According to HSE, La₂NSe (R3m) has a sizes of the largest moments within atomic spheres (La) of 0.18 μB.

At the HSE level, YFeIrO₆ (P3̄1c) shows a sizes of the largest moments within atomic spheres (Fe) of 4.07 μB, a sizes of the largest moments within atomic spheres (Ir) of 1.12 μB and a sizes of the largest moments within atomic spheres (O) of 0.12 μB.

At the HSE level, CaFeSn2O6 (P42/nmc) shows a sizes of the largest moments within atomic spheres (Fe) of 3.46 μB.

At the HSE level, dolomite-type MnSn(BO₃)₂ shows a sizes of the largest moments within atomic spheres (Mn) of 4.34 μB.